Calculated properties

crystal, system, method, remark, "ΔE_a,app (covered − clean), with gas-phase reference states [eV]"
reaction TiCl₄* → TiCl₃* + Cl* on Al-terminated Al₃Ti(110) precovered with 7.1 CH₃ per nm², slab area 1.4 × 10⁻¹⁴ cm² per cell, RPBE//rev-vdW-DF2, "the layer has a lower arrangement that the search missed; the surface itself rearranges; the layer rearranges into a higher form than its reference, and a lower one may exist; the search may have missed a lower arrangement of the layer; the layer is metastable; getting through the layer probably has a higher barrier; only an estimate, as no saddle converged; it binds differently on the clean surface", 3.28